An F atom (bonded to W; accepting an H bond from O; one of 5 alike) of intact adsorbed WF6 on hydroxyl-terminated α-Al₂O₃(0001) at a bridging OH coverage of 15.3 nm⁻² (θ = 0.73 nm⁻²) was studied in r2SCAN+rVV10 (remark: a bond of the surface opens), where its length of the F–W bond equals 1.92 Å, its acceptor···H separation in the H bond accepted from O–H equals 1.78 Å and its height relative to the topmost heavy atom of the surface before adsorption equals 2.5 Å.
Within r2SCAN+rVV10, an F atom (bonded to 2 W of the surface) of adsorbed atomic F on W(110) (clean surface) (θ = 0.88 nm⁻²) is found to have a fluorine–tungsten bond distance to the surface of 2.13 Å and a height relative to the topmost heavy atom of the surface before adsorption of 1.7 Å.
An F atom (in F5W; bonded to W; one of 3 alike) of reacted WF6 (split into F5W (on Co and Si) and F (on Si)) on clean CoSi₂(111) surface with Si–Co–Si trilayer termination (θ = 0.91 nm⁻²) was studied in r2SCAN+rVV10 (remark: other products may be lower), where its length of the F–W bond equals 1.83 Å and its height relative to the topmost heavy atom of the surface before adsorption equals 2.7 Å.
Within r2SCAN+rVV10, an F atom (bonded to W, and to Hf of the surface) of intact adsorbed WF6 on non-crystalline HfO₂ carrying 6.7 OH per nm² of surface (θ = 0.84 nm⁻²) (remark: one small patch, and a learned potential made the glass; partly dissociated, with a bond stretched by over 18%; a bond of the surface opens) is found to have a length of the F–W bond of 2.18 Å, a fluorine–hafnium bond distance to the surface of 2.13 Å and a height relative to the topmost heavy atom of the surface before adsorption of -1.8 Å.
Within r2SCAN+rVV10, an F atom (bonded to W, and to Si of the surface) of intact adsorbed WF6 on amorphous Si₃N₄ slab terminated by NH₂ (4.3 nm⁻²) and NH (4.3 nm⁻²) (θ = 0.86 nm⁻²) (remark: one small patch, and a learned potential made the glass; the surface is metastable, as it has a lower form; partly dissociated, with a bond stretched by over 18%) is found to have a length of the F–W bond of 2.27 Å, a fluorine–silicon bond distance to the surface of 1.81 Å and a height relative to the topmost heavy atom of the surface before adsorption of -0.2 Å.